First-principles data

With HSE06 on r2SCAN geometries, we obtain for an In atom (bonded to 6 O; 3.70 Å from the defect) at an O vacancy (charge 0; the missing O was bonded to 1 In, 1 Ga and 2 Zn; nearest metals Ga at 1.4 Å, Zn at 1.6 Å, Zn at 1.7 Å, In at 2.7 Å and Zn at 3.3 Å) in a-InGaZnO (In:Ga:Zn = 5:1:6) (remark: such values missed their lab check, which had only other elements; a learned potential made the glass) a ¹¹⁵In nuclear quadrupole coupling constant (C_Q) of 264 MHz.
Calculations on a surface Hf atom (bonded to 4 O, and to 2 O of the adsorbate; 0.8 Å below the adsorbate-free surface's top heavy atom) beside intact adsorbed CoCp(CO)2 on clean (001)-oriented monoclinic HfO2 surface (coverage 0.95 per nm²) with r2SCAN ΔSCF on r2SCAN+rVV10 geometries (remark: its lab check passed, but had no case like this; the surface is metastable, as it has a lower form; its calibration, in a metal, may not carry over; a bond of the surface opens; less sure, as electrons probably drifted into a level that the hole pulls down; less sure for a transition metal in a compound) yield a binding energy Eb of the hafnium 4f7/2 level with respect to the vacuum level of the surface without adsorbates (calibrated to one measured line) of 22.01 eV.
Calculations on a Bi atom (in C6H18BiClSbSi2; bonded to Cl and Sb, and to O of the surface) of the adsorbed product of the step O-BiCl2* + Sb(SiMe3)3 → O-BiCl(Sb(SiMe3)2)* + SiMe3Cl (earlier: BiCl3 binds at O-H and loses Cl as HCl) on OH-terminated α-cristobalite SiO2(101) bearing 4.9 single Si–OH groups per square nanometer (coverage 0.61 per nm²) with r2SCAN on r2SCAN+rVV10 geometries (remark: the product may have lower forms; less sure, as electrons probably drifted into a level that the hole pulls down) yield a net Bader charge of the core-ionized bismuth atom, core-hole charge included of 1.48 e and an adsorbate's uptake of Bader electrons in response to core ionisation (overstates the charge transfer) of 0.22.
Calculations on an O atom (bonded to 2 Ga and 2 Zn at 1.88 to 2.30 Å) in amorphous Ga-Zn oxide (Ga:Zn = 5:1) (defect-free, quenched sample 5) with LAK on r2SCAN geometries (remark: such values missed their lab check; a learned potential made the glass) yield a C_Q (e²qQ/h) of ¹⁷O of -2.97 MHz.
With HSE06 on r2SCAN geometries, we obtain for Mg-doped InSb (F-43m, 9.0×10²⁰ cm⁻³, 6.25% of In sites substituted) (periodic array of neutral dopants, at the undoped r2SCAN+rVV10 lattice, no spin-orbit coupling) (remark: this method missed its lab check) an increase in the optical gap ΔEg,opt (undoped host, rigid bands, equal hole density) of 0.608 eV, a Drude effective mass for an equal density of holes in the rigid bands of the undoped host of 0.393 mₑ and an unscreened free-carrier plasma energy from rigid emptying of the undoped host's valence bands to the same hole concentration of 1.78 eV.
Calculations on the band of the antisymmetric Al-O stretch of OH bonded to three Al (mixed with the skeletal bend at Al bonded to six O; one mode per cell) at the reacting site after the step O-SiMe3* + AlMe3 → O-AlMe2* + SiMe4 (earlier: SiMe3(NMe2) binds at O-H and loses NMe2 as HNMe2) on hydroxylated α-Al2O3(0001), with 15.3 bridging OH per nm² (1.4 nm² cell) with r2SCAN+rVV10 (remark: such values missed their lab check in r2SCAN+rVV10; the product may have lower forms; less sure, as it couples to atoms that were held) yield a wave number (harmonic) of 641 cm-1.
With rev-vdW-DF2, we obtain for the reaction Me-amd* → CH3NC(CH3)NCH2* + H* on Al/Ru-terminated RuAl(110) (Me-amd: N,N'-dimethylacetamidinate) (remark: not checked against measurements) an energy change of the surface reaction, each species adsorbed on its own of -0.46 eV.
Calculations on the reaction S-S + HCl → S-Cl + H-S of one molecule with one S-S bond in amorphous GeS2 (at one 2.06 Å bond picked for a low product, with the attacked S bonded to 1 S and 1 Ge, and the leaving S to 1 S and 1 Ge at an angle of 114° to the bond, in the product) with r2SCAN+rVV10 (remark: a learned potential made the glass) yield a r(S_attacked···S_leaving) of 3.16 Å, a distance between the attacked S and the Cl of the molecule of 2.04 Å, a d(Cl_molecule–H_transferred) of 6.27 Å and a leaving S–transferred H separation of 1.35 Å.
With ωB97M-V//ωB97X-D3(BJ), we obtain for gaseous NbCl4(NHtBu) (name: (tert-butylamido)tetrachloroniobium) an energy of the optimised anion relative to the vertically formed anion of -0.52 eV.
With RPBE + transition-state theory with a kT/h prefactor, we obtain for an O vacancy near the interface of HfO2 on SiO2 on Si(110) (0.5 Å into the amorphous SiO2 from interface 1, the upper (110) face of Si against SiO2, total charge 0, reaction: Si-Si + HF → Si-F + H-Si) (remark: one path at one site in one model; not checked against measurements) a base-10 logarithm of the reverse rate constant (s⁻¹) including zero-point energy at 125 °C of -15.4 and a base-10 logarithm of the reverse rate constant (s⁻¹) including zero-point energy at 400 °C of -3.6.
Calculations on an Os_Ti center in rutile (TiO2) (net spin 2 μB at charge +2 and 3 μB at charge +1) with r2SCAN (remark: depends on the cell's size; the host also self-traps holes; such energies were too low in their lab check) yield a vertical emission energy for recombination of a valence band hole with the defect in charge state +1 of 0.20 eV and a vertical photoionization energy for hole emission from charge state +2 of 1.53 eV.
With optB86b-vdW on r2SCAN geometries, we obtain for vacancy-mediated sodium diffusion in OsAl (Pm-3m, No. 221) (on Al's site, paired with a vacancy of Al, rich limits set by the pure elements or spontaneous vacancies, ignoring other compounds) (remark: the same calculation in r2SCAN missed its lab check; a lower, disordered structure isn't counted; diffusion in real samples may be far faster) an activation energy for diffusion including vacancy formation in the osmium-rich limit of 4.99 eV and an activation energy for diffusion including vacancy formation in the aluminum-rich limit of 5.73 eV.